{"compound": "C6H14S2Te", "space_group": "P-1, No. 2", "method": "r2SCAN+rVV10", "mean Bader charge (C) [e]": -0.03, "mean Bader charge (H) [e]": 0.02, "mean Bader charge (Te) [e]": 0.59, "mean Bader charge (S) [e]": -0.37}
{"compound": "HgZn2O3", "space_group": "Fdd2, No. 43", "method": "r²SCAN", "states at Fermi level with spin-orbit coupling [per eV per atom]": 0.00}
{"compound": "LiNb3O8", "space_group": "Cm", "method": "r²SCAN", "mean Bader basin volume (Li) [Å³]": 3.2, "mean Bader basin volume (Nb) [Å³]": 9.5, "mean Bader basin volume (O) [Å³]": 15.6}
{"compound": "Ag5In", "space_group": "P-62m, No. 189", "method": "r²SCAN", "bulk modulus [GPa]": 97}
{"compound": "YSc5Ag4", "space_group": "P4/mmm, No. 123", "method": "r²SCAN", "reflectance (450 nm) [%]": 42, "reflectance (550 nm) [%]": 45, "reflectance (633 nm) [%]": 51, "reflectance (650 nm) [%]": 51}
{"compound": "BaPd2Ga", "space_group": "Pmmn, No. 59", "method": "r²SCAN", "calculated band gap [eV]": 0.00}
{"compound": "Rb2NpRu3O12", "space_group": "P2, No. 3", "method": "r²SCAN", "states at Fermi level with spin-orbit coupling [per eV per atom]": 0.33}
{"compound": "Cr2Ni9Sn", "space_group": "P4/mmm, No. 123", "method": "r²SCAN", "interband ε2 (0.5 eV)": 93, "interband ε2 (0.75 eV)": 53, "interband ε2 (1 eV)": 54, "interband ε2 (1.25 eV)": 45, "interband ε2 (1.5 eV)": 44, "interband ε2 (2 eV)": 28}